Simulation summary

According to r²SCAN+rVV10, a (101) slab of dysprosium zinc sulfide Dy2ZnS4 [#62] (remark: 4f levels left out) has an ionization energy of 5.84 eV.
According to r2SCAN meta-GGA, a (110) slab of cesium cadmium tin telluride Cs2CdSnTe4 [#121] has an ionization energy of 3.32 eV.
According to DFT (PBEsol), a (110) slab of indium gallium aluminum oxide InGa2AlO6 [#15] has an ionization energy of 6.77 eV.
According to r2SCAN meta-GGA, the Si2BP (120) surface [#33] has an ionization energy of 5.05 eV.
At the r²SCAN+rVV10 level, a (001) slab of sodium copper oxide NaCu2O2 [#62] shows an ionization energy of 3.29 eV.
According to r²SCAN+U, a (51-1) slab of thallium barium iron oxide TlBa2FeO5 [#15] has an ionization energy of 4.48 eV.
At the r²SCAN+rVV10 level, the (010) surface of Ga2TeSe2 [Cc] shows an ionization energy of 4.99 eV.
At the r²SCAN+rVV10 level, the ZnGaAsS (11-20) surface [#160] shows an ionization energy of 5.44 eV.
At the r2SCAN meta-GGA level, the In2SbP (110) surface [#122] shows an ionization energy of 5.07 eV.
According to r²SCAN+rVV10, a (110) slab of lithium aluminum tin selenide LiAlSnSe4 [#82] has an ionization energy of 5.80 eV.
According to r2SCAN meta-GGA, the α-AlF3 (01-12) surface [#167] has an ionization energy of 10.03 eV.
At the r²SCAN+rVV10 level, the scheelite-type RbReO4 (001) surface shows an ionization energy of 7.80 eV.